| crystal | system | theory | remark | bulk-referenced electron affinity (positive polarization face) [eV] | electron affinity χ of the negatively poled surface, referenced to the bulk conduction band minimum [eV] |
|---|---|---|---|---|---|
| a free-standing (101) film of 4 cation layers cut from polar orthorhombic (Pca21) HfO2 | polar axis c, with 1 × (F⁻ added on the positive face and O replaced by F on the negative face) per 36 Å² cell | one-shot HSE06 on r²SCAN+rVV10 orbitals and geometries | not checked against measurements; the k-mesh can miss a band edge | 1.89 | 2.59 |